Computed values

| Crystal | Space group | System | Method | Result |
|---|---|---|---|---|
| Ni5InP | P4/mmm | - | r2SCAN meta-GGA | a-axis length 3.652 Å; c 6.368 Å |
| beta-Ga2O3 | C2/m | Ni substituting for Ga (6-fold site), 12.5% Ni | r2SCAN meta-GGA | a-axis length 12.11 Å; unit-cell parameter b 3.045 Å; c 5.821 Å; ⟨dNN⟩ (dopant site, 6-fold coordination) 1.975 Å; ΔV/V (per-atom volumes) -0.922 % |
| LaZnNiGe2 | I-4m2 | substitutional Mg impurity at the Zn site, 1/5 substitution | r2SCAN meta-GGA | a-axis length 4.196 Å; c 10.45 Å; ⟨dNN⟩ (dopant site, 4-fold coordination) 2.538 Å; ΔV/V (per-atom volumes) 1.194 % |
| Ca3CoRhO6 | R-3c | Sb substituting for Rh, 1 in 4 | r2SCAN meta-GGA | a-axis length 9.167 Å; c 10.86 Å; ⟨dNN⟩ (dopant site, 6-fold coordination) 1.971 Å; ΔV/V (per-atom volumes) 2.041 % |